{"formula": "Cs₃RbBr₄F₄", "sg": "Amm2", "xc": "optB86b-vdW", "remark": "doubtful: it includes the strain energy of another functional's geometry", "energy relative to the composition-weighted average of RbBrF and CsBrF in their I4/mmm forms [meV atom⁻¹]": 5.421}